Relaxed structures from a DFT study of Be on In's site at the In core of the Lomer edge dislocation in InP (F-43m)

They can include metastable forms and reference structures, such as a clean host or a free molecule. Learned potentials proposed many of the starting structures, and made any amorphous part.

The defect in the dipole's cell (BeIn279P280, charge +2, net moment 1 μB), relaxed in r2SCAN:
560
Lattice="20.6708 -20.9767 -2.0937 20.6722 20.9767 2.0832 0 0 16.707" pbc="T T T"
P 11.021 -5.423 -0.25
In 20.704 -18.758 -0.003
P 22.866 -17.255 -0.005
P 18.731 -17.205 -0.005
In 21.262 -12.772 -0.006
In 25.4 -12.802 -0.007
In 17.206 -12.646 -0.003
In 13.132 -12.452 -0.004
P 23.349 -11.264 -0.007
P 27.554 -11.342 -0.007
P 19.281 -11.201 -0.005
P 11.022 -11.101 -0.003
P 15.229 -11.097 -0.005
In 9.008 -6.889 -0.043
In 13.036 -6.889 -0.044
In 17.182 -6.833 -0.008
In 21.198 -6.741 -0.007
In 25.355 -6.731 -0.007
In 29.582 -6.643 -0.007
In 33.806 -6.643 -0.008
P 6.954 -5.438 -0.008
P 15.089 -5.437 -0.009
P 19.114 -5.225 -0.007
P 23.229 -5.221 -0.007
P 27.411 -5.17 -0.007
P 35.976 -5.17 -0.009
P 31.694 -5.055 -0.008
In 9.13 -1.581 -0.049
In 12.913 -1.581 -0.05
In 1.555 -0.769 0
In 5.659 -0.841 0.005
In 16.386 -0.841 0.003
In 20.49 -0.769 -0.004
In 24.688 -0.732 -0.006
In 38.7 -0.732 -0.01
In 28.969 -0.643 -0.007
In 34.419 -0.643 -0.009
In 11.022 -4.269 1.973
P 20.228 -20.201 2.084
In 23.123 -15.778 2.084
In 19.001 -15.739 2.084
P 25.289 -14.318 2.078
P 21.111 -14.246 2.083
P 17.116 -14.077 2.085
In 19.292 -9.754 2.081
In 23.365 -9.76 2.082
In 27.548 -9.789 2.082
In 11.022 -9.692 2.079
In 15.199 -9.676 2.068
P 8.941 -8.292 2.053
P 13.102 -8.292 2.053
P 17.264 -8.25 2.08
P 25.449 -8.252 2.081
P 21.311 -8.22 2.081
P 29.62 -8.2 2.081
In 7.032 -4.05 2.094
In 15.012 -4.05 2.093
In 18.907 -3.772 2.087
In 23.019 -3.739 2.083
In 27.263 -3.658 2.082
In 36.125 -3.658 2.08
In 31.694 -3.504 2.081
P 5.262 -2.281 2.094
P 16.782 -2.281 2.092
P 20.878 -2.218 2.086
P 25.044 -2.203 2.083
P 38.343 -2.203 2.079
P 29.364 -2.111 2.081
P 34.024 -2.111 2.08
In 8.541 2.008 2.116
In 13.503 2.008 2.115
In 4.218 2.194 2.1
In 17.826 2.194 2.096
In 22.012 2.219 2.085
In 26.104 2.253 2.083
In 37.285 2.254 2.079
In 29.918 2.762 2.08
In 33.47 2.762 2.08
P 11.022 3.224 2.092
P 6.487 3.595 2.076
P 15.558 3.595 2.074
P 19.85 3.722 2.084
P 23.985 3.771 2.083
P 27.81 4.074 2.081
P 35.578 4.074 2.079
P 31.694 4.475 2.081
In 8.946 8.027 2.089
In 13.1 8.027 2.089
In 17.316 8.174 2.083
In 21.454 8.204 2.083
In 25.51 8.331 2.083
In 29.584 8.524 2.08
P 11.023 9.617 2.087
P 15.163 9.635 2.085
P 19.367 9.712 2.083
P 23.435 9.776 2.081
P 27.487 9.879 2.081
In 25.534 14.144 2.079
In 17.362 14.246 2.084
In 21.518 14.236 2.082
P 19.487 15.756 2.083
P 23.602 15.752 2.08
P 9.119 -2.647 2.171
P 12.924 -2.647 2.17
In 20.699 -18.756 4.174
P 22.86 -17.254 4.171
P 18.726 -17.202 4.174
In 21.26 -12.769 4.171
In 25.402 -12.807 4.17
In 17.199 -12.636 4.168
In 13.131 -12.445 4.17
P 23.35 -11.266 4.17
P 27.553 -11.343 4.17
P 19.279 -11.196 4.171
P 11.022 -11.09 4.169
P 15.223 -11.081 4.16
In 8.956 -6.936 4.17
In 13.088 -6.936 4.169
In 17.197 -6.84 4.172
In 21.208 -6.745 4.171
In 25.36 -6.733 4.17
In 29.583 -6.644 4.169
In 33.804 -6.644 4.168
P 11.022 -5.54 4.15
P 6.937 -5.447 4.184
P 15.106 -5.447 4.183
P 19.127 -5.23 4.174
P 23.237 -5.224 4.171
P 27.415 -5.171 4.17
P 35.973 -5.171 4.168
P 31.694 -5.055 4.169
In 9.657 -1.187 4.228
In 12.387 -1.187 4.227
In 1.558 -0.763 4.179
In 5.706 -0.845 4.187
In 16.338 -0.845 4.185
In 20.487 -0.763 4.175
In 24.691 -0.731 4.172
In 38.697 -0.731 4.168
In 28.97 -0.643 4.17
In 34.418 -0.642 4.168
P 7.925 0.619 4.185
P 14.119 0.619 4.184
P 3.75 0.742 4.178
P 18.294 0.742 4.174
P 22.487 0.775 4.173
P 26.701 0.833 4.171
P 36.687 0.834 4.167
P 30.578 1.382 4.17
P 32.811 1.382 4.169
In 11.023 4.829 4.188
In 6.664 5.102 4.171
In 15.381 5.102 4.169
In 19.593 5.198 4.173
In 23.715 5.237 4.172
In 27.697 5.507 4.17
In 35.691 5.507 4.168
In 31.694 5.827 4.169
P 8.921 6.452 4.175
P 13.124 6.452 4.174
P 17.427 6.658 4.169
P 21.606 6.73 4.172
P 25.6 6.899 4.171
P 29.589 7.137 4.17
P 33.8 7.137 4.169
In 11.023 11.182 4.176
In 15.169 11.187 4.173
In 19.352 11.216 4.172
In 23.424 11.223 4.168
In 27.517 11.3 4.154
P 17.268 12.724 4.172
P 25.452 12.726 4.166
P 13.096 12.777 4.174
P 21.405 12.757 4.169
In 19.697 17.238 4.173
In 23.809 17.205 4.174
P 21.839 18.759 4.174
P 27.493 9.896 6.246
P 20.23 -20.204 6.26
In 23.122 -15.779 6.26
In 18.995 -15.731 6.261
P 25.287 -14.317 6.263
P 21.109 -14.245 6.26
P 17.111 -14.065 6.262
In 19.296 -9.753 6.261
In 23.368 -9.762 6.259
In 27.549 -9.79 6.258
In 11.022 -9.699 6.263
In 15.218 -9.698 6.261
P 8.924 -8.326 6.263
P 13.12 -8.326 6.262
P 17.268 -8.251 6.264
P 25.451 -8.253 6.258
P 21.315 -8.221 6.26
P 29.621 -8.2 6.257
In 11.021 -4.144 6.261
In 7.046 -4.022 6.266
In 14.999 -4.022 6.265
In 18.912 -3.768 6.262
In 23.023 -3.738 6.26
In 27.265 -3.658 6.258
In 36.123 -3.658 6.256
In 31.694 -3.504 6.257
P 9.07 -2.598 6.262
P 12.974 -2.599 6.261
P 5.248 -2.282 6.268
P 16.796 -2.282 6.265
P 20.885 -2.218 6.261
P 25.048 -2.203 6.259
P 38.339 -2.203 6.255
P 29.365 -2.112 6.258
P 34.023 -2.112 6.256
In 8.508 2.026 6.274
In 13.537 2.026 6.272
In 4.208 2.19 6.267
In 17.837 2.19 6.263
In 22.017 2.221 6.262
In 26.106 2.255 6.26
In 37.282 2.255 6.256
In 29.919 2.763 6.258
In 33.47 2.763 6.258
P 11.022 3.216 6.265
P 6.462 3.614 6.265
P 15.582 3.613 6.263
P 19.856 3.722 6.261
P 23.99 3.774 6.262
P 27.811 4.076 6.26
P 35.577 4.076 6.258
P 31.694 4.478 6.259
In 8.944 8.023 6.264
In 13.101 8.023 6.263
In 17.315 8.169 6.261
In 21.457 8.207 6.26
In 25.517 8.341 6.254
In 29.585 8.532 6.255
P 11.023 9.614 6.263
P 15.163 9.633 6.261
P 19.366 9.71 6.26
P 23.438 9.78 6.258
In 25.519 14.136 6.258
In 17.357 14.243 6.261
In 21.509 14.232 6.26
P 23.589 15.746 6.261
P 19.479 15.753 6.26
In 20.704 -18.757 8.346
P 22.866 -17.257 8.348
P 18.73 -17.204 8.347
In 21.26 -12.77 8.349
In 25.399 -12.801 8.349
P 23.348 -11.263 8.349
P 27.553 -11.341 8.347
In 21.206 -6.744 8.349
In 25.359 -6.732 8.347
In 29.583 -6.644 8.346
In 33.805 -6.644 8.345
P 19.126 -5.229 8.35
P 23.236 -5.223 8.348
P 27.414 -5.171 8.346
P 35.973 -5.171 8.345
P 31.694 -5.055 8.345
In 9.656 -1.222 8.327
In 12.388 -1.222 8.326
In 5.715 -0.841 8.348
In 16.329 -0.841 8.345
In 20.483 -0.763 8.348
In 24.69 -0.732 8.347
In 38.698 -0.732 8.343
In 28.97 -0.643 8.346
In 34.418 -0.643 8.345
P 14.105 0.61 8.35
P 18.292 0.741 8.349
P 22.486 0.773 8.348
P 26.701 0.832 8.348
P 36.687 0.832 8.344
P 30.578 1.38 8.345
P 32.81 1.38 8.345
In 11.022 4.826 8.346
In 19.594 5.198 8.35
In 23.721 5.245 8.348
In 27.699 5.513 8.346
In 35.689 5.513 8.345
In 31.694 5.833 8.345
P 21.607 6.731 8.349
P 25.605 6.912 8.348
P 29.589 7.145 8.346
P 33.799 7.145 8.345
In 11.023 11.181 8.35
In 15.168 11.187 8.35
In 19.349 11.214 8.349
In 23.42 11.224 8.348
In 27.498 11.279 8.346
P 17.266 12.724 8.35
P 25.448 12.725 8.35
P 21.401 12.756 8.349
In 19.694 17.238 8.349
In 23.805 17.208 8.349
P 21.831 18.759 8.348
In 17.197 -12.634 8.355
In 13.132 -12.445 8.353
P 19.279 -11.198 8.35
P 11.022 -11.091 8.355
P 15.222 -11.078 8.363
In 8.953 -6.931 8.355
In 13.091 -6.931 8.354
In 17.19 -6.832 8.353
P 11.022 -5.543 8.366
P 6.941 -5.436 8.354
P 15.103 -5.435 8.352
In 1.561 -0.763 8.352
P 7.939 0.61 8.351
P 3.752 0.741 8.353
In 6.662 5.104 8.359
In 15.383 5.103 8.357
P 8.921 6.451 8.353
P 13.124 6.451 8.352
P 17.429 6.659 8.354
P 13.096 12.777 8.35
P 20.24 -20.204 10.436
In 23.125 -15.778 10.434
In 19.003 -15.739 10.435
P 25.289 -14.316 10.437
P 21.112 -14.246 10.437
P 17.117 -14.078 10.436
In 19.292 -9.754 10.439
In 23.363 -9.758 10.437
In 27.548 -9.788 10.435
In 11.022 -9.69 10.443
P 17.264 -8.251 10.44
P 25.448 -8.251 10.436
P 21.309 -8.218 10.439
P 29.62 -8.198 10.435
In 7.044 -4.026 10.445
In 15 -4.025 10.444
In 18.902 -3.768 10.436
In 23.017 -3.737 10.436
In 27.263 -3.658 10.435
In 36.126 -3.658 10.433
In 31.694 -3.504 10.434
P 9.108 -2.625 10.395
P 12.936 -2.625 10.395
P 5.26 -2.274 10.438
P 16.784 -2.274 10.436
P 20.876 -2.217 10.437
P 25.043 -2.203 10.436
P 38.344 -2.203 10.432
P 29.364 -2.112 10.435
P 34.025 -2.112 10.433
In 8.536 2.003 10.429
In 13.509 2.003 10.428
In 4.219 2.19 10.435
In 17.826 2.19 10.431
In 22.012 2.22 10.434
In 26.104 2.254 10.435
In 37.284 2.255 10.431
In 29.918 2.763 10.433
In 33.47 2.763 10.432
P 11.022 3.22 10.437
P 15.561 3.594 10.448
P 19.849 3.72 10.438
P 23.986 3.772 10.434
P 27.81 4.075 10.433
P 35.578 4.075 10.431
P 31.694 4.477 10.431
In 8.945 8.027 10.437
In 13.1 8.027 10.436
In 17.317 8.175 10.439
In 21.457 8.207 10.437
In 25.519 8.342 10.44
In 29.585 8.531 10.437
P 11.023 9.617 10.439
P 15.163 9.635 10.439
P 19.369 9.713 10.439
P 23.438 9.779 10.437
P 27.494 9.898 10.448
In 25.526 14.144 10.438
In 17.358 14.244 10.438
In 21.511 14.233 10.438
P 23.591 15.748 10.437
P 19.481 15.754 10.438
In 15.195 -9.671 10.454
P 8.944 -8.288 10.472
P 13.099 -8.287 10.47
In 11.022 -4.232 10.521
P 6.484 3.595 10.45
In 20.706 -18.757 12.524
P 22.869 -17.255 12.523
P 18.732 -17.205 12.524
In 21.262 -12.771 12.525
In 25.401 -12.801 12.524
In 17.207 -12.646 12.524
In 13.131 -12.452 12.526
P 23.349 -11.263 12.525
P 27.554 -11.341 12.524
P 19.281 -11.2 12.526
P 11.022 -11.1 12.525
P 15.23 -11.098 12.524
In 17.187 -6.838 12.529
In 21.198 -6.74 12.527
In 25.355 -6.731 12.524
In 29.582 -6.643 12.523
In 33.806 -6.643 12.522
P 6.952 -5.449 12.522
P 15.092 -5.45 12.52
P 19.114 -5.225 12.527
P 23.229 -5.221 12.525
P 27.411 -5.17 12.523
P 35.976 -5.17 12.522
P 31.694 -5.055 12.522
In 9.541 -1.396 12.54
In 12.502 -1.395 12.539
In 1.572 -0.764 12.528
In 5.723 -0.841 12.52
In 16.321 -0.842 12.517
In 20.473 -0.764 12.523
In 24.683 -0.731 12.523
In 38.705 -0.731 12.52
In 28.968 -0.643 12.523
In 34.42 -0.643 12.521
P 8.004 0.58 12.538
P 14.04 0.58 12.536
P 3.77 0.746 12.529
P 18.274 0.745 12.525
P 22.475 0.773 12.524
P 26.696 0.831 12.524
P 36.692 0.832 12.52
P 30.577 1.381 12.521
P 32.811 1.381 12.521
In 11.022 4.838 12.514
In 6.666 5.108 12.528
In 15.379 5.108 12.526
In 19.591 5.199 12.524
In 23.714 5.237 12.523
In 27.697 5.507 12.522
In 35.691 5.507 12.521
In 31.694 5.827 12.521
P 8.922 6.457 12.527
P 13.123 6.457 12.526
P 17.427 6.66 12.528
P 21.604 6.73 12.525
P 25.599 6.899 12.521
P 29.589 7.136 12.521
P 33.8 7.136 12.52
In 11.023 11.183 12.527
In 15.168 11.188 12.527
In 19.353 11.218 12.527
In 23.424 11.223 12.526
In 27.521 11.305 12.54
P 17.268 12.725 12.527
P 25.453 12.726 12.526
P 13.096 12.778 12.527
P 21.407 12.758 12.527
In 19.7 17.24 12.525
In 23.814 17.208 12.524
P 21.841 18.76 12.524
In 9.024 -6.875 12.564
In 13.019 -6.875 12.563
P 11.022 -5.389 12.766
P 20.233 -20.201 14.613
In 23.127 -15.779 14.613
In 19.002 -15.739 14.613
P 25.29 -14.316 14.611
P 21.113 -14.248 14.613
P 17.117 -14.077 14.614
In 19.296 -9.755 14.615
In 23.365 -9.759 14.613
In 27.549 -9.788 14.612
In 11.022 -9.703 14.615
In 15.216 -9.701 14.612
P 8.922 -8.335 14.611
P 13.121 -8.334 14.61
P 17.266 -8.254 14.616
P 25.449 -8.251 14.612
P 21.312 -8.219 14.613
P 29.62 -8.198 14.611
Be 11.023 -4.247 14.633
In 7.109 -4.043 14.599
In 14.935 -4.043 14.597
In 18.863 -3.768 14.613
In 23 -3.736 14.612
In 27.256 -3.657 14.611
In 36.132 -3.657 14.61
In 31.694 -3.505 14.611
P 9.366 -2.893 14.582
P 12.677 -2.892 14.58
P 5.328 -2.283 14.614
P 16.716 -2.283 14.611
P 20.846 -2.222 14.611
P 25.031 -2.204 14.612
P 38.356 -2.204 14.608
P 29.36 -2.112 14.611
P 34.028 -2.112 14.61
In 8.549 2.027 14.594
In 13.495 2.027 14.593
In 4.224 2.197 14.61
In 17.821 2.196 14.607
In 22.01 2.22 14.612
In 26.102 2.253 14.612
In 37.286 2.254 14.608
In 29.918 2.762 14.61
In 33.47 2.762 14.61
P 11.022 3.24 14.614
P 6.49 3.6 14.618
P 15.555 3.6 14.616
P 19.846 3.722 14.613
P 23.984 3.771 14.612
P 27.809 4.073 14.611
P 35.579 4.073 14.609
P 31.694 4.475 14.61
In 8.947 8.028 14.616
In 13.099 8.028 14.615
In 17.315 8.175 14.615
In 21.454 8.205 14.614
In 25.509 8.33 14.609
In 29.585 8.525 14.61
P 11.023 9.619 14.616
P 15.162 9.635 14.616
P 19.367 9.713 14.615
P 23.435 9.777 14.613
P 27.486 9.878 14.609
In 25.53 14.138 14.615
In 17.362 14.246 14.615
In 21.518 14.237 14.615
P 19.487 15.756 14.614
P 23.603 15.751 14.614
P 7.984 0.61 16.692
P 14.061 0.61 16.69
P 3.741 0.764 16.706
P 18.304 0.764 16.702
P 22.483 0.775 16.701
P 26.698 0.832 16.7
P 36.69 0.832 16.697
P 30.578 1.38 16.699
P 32.811 1.38 16.699
In 11.022 4.838 16.712
In 6.667 5.11 16.705
In 15.378 5.11 16.703
In 19.589 5.198 16.702
In 23.714 5.237 16.701
In 27.696 5.507 16.699
In 35.692 5.507 16.698
In 31.694 5.826 16.699
P 8.923 6.457 16.706
P 13.122 6.457 16.705
P 17.426 6.66 16.702
P 21.603 6.728 16.701
P 25.599 6.9 16.699
P 29.588 7.135 16.699
P 33.8 7.135 16.698
In 11.023 11.183 16.705
In 15.168 11.188 16.704
In 19.351 11.217 16.703
In 23.421 11.222 16.701
In 27.5 11.275 16.697
P 17.268 12.725 16.703
P 25.45 12.722 16.702
P 13.096 12.778 16.704
P 21.405 12.758 16.702
In 19.716 17.24 16.702
In 23.853 17.209 16.7
P 21.87 18.755 16.699
